Calculated properties

Al substituting for Ni at the Σ5 (210)[001] symmetric tilt grain boundary in CsCl-type NiAl, one antisite atom per 0.73 nm² | PBEsol (remark: not checked against measurements) | E_seg(free surface) − E_seg(interface) per antisite atom in the Rice-Wang model, with E_seg negative if bound and the most stable site on either fracture surface: -1.12 eV
Sc-site Al at the [001] symmetric tilt Σ5 (310) boundary in the L1₂ intermetallic Al₃Sc, one antisite per 1.06 nm² of boundary area | PBEsol (remark: not checked against measurements) | E_seg(free surface) − E_seg(interface) per antisite atom in the Rice-Wang model, with E_seg negative if bound and the most stable site on either fracture surface: -0.53 eV